Simulation summary

Q: What does harmonic transition-state theory on RPBE//rev-vdW-DF2 give for the reaction AlCpI2* → AlI2* + (Cp)* on Al/Cu-terminated θ-CuAl2(101)?
A: The lg(k_fwd/s⁻¹) at 200 °C is 7.6, the lg(k_fwd/s⁻¹) at 300 °C is 8.4, the lg(k_fwd/s⁻¹) at 400 °C is 9.0, the 300 °C reverse rate constant per site at unit coverages, log10(k/s⁻¹) is 10.0 and the log10 of the reactive uptake coefficient per gas-surface collision at T = 300 °C is -4.1.

Task: estimate the harmonic transition-state theory on rev-vdW-DF2 result for cyclo[CCH(O)CH2CH2CCHCHCH2]_ad + O_ad → cyclo[CCH(O)CH2CH2CCHCHCH]_ad + OH_ad on the (100) surface of Rh (remark: this method missed its lab check on barriers).
Answer: log₁₀(k_1/s⁻¹), forward step, per site with θ = 1 for each adsorbed reactant, T = 200 °C 2.4, log₁₀(k_1/s⁻¹), forward step, per site with θ = 1 for each adsorbed reactant, T = 300 °C 4.3, log₁₀(k_1/s⁻¹), forward step, per site with θ = 1 for each adsorbed reactant, T = 400 °C 5.6 and 300 °C reverse rate constant per site at unit coverages, log10(k/s⁻¹) 1.3